Simulation summary

When Bi_Sn in tin carbide (#119) ((001)-oriented, in-plane biaxial strain of -1.5%, 1 of 16 sites doped) is calculated with GGA-PBEsol, the lattice constant a is 3.502 Å, the lattice constant c is 5.182 Å, the mean distance from the doped site to its 4 nearest neighbours is 2.307 Å and the change in volume per atom is 1.111 %.